Pb2Be2MgS5(100) surface (C2/m, #12), slab thickness = 12.9 Å; GGA-PBE; ionisation energy: 5.4 eV
SrAl2Si2 (P-3m1); GGA-PBE; DOS near EF (about ±0.2 eV): 0.130 states/eV per atom
CrAsBr (R3m, #160), substitutional silicon impurity at the arsenic site (site 2 of 2), 6.25% Si-doped; PW91; total magnetization of the cell: 33.02 μ_B; largest atomic spin magnetic moment: 2.559 μ_B
tin dioxide (SnO2) (P3221, #154), (0001) slab, slab thickness = 10.4 Å; r²SCAN; E_surf: 0.7 J/m2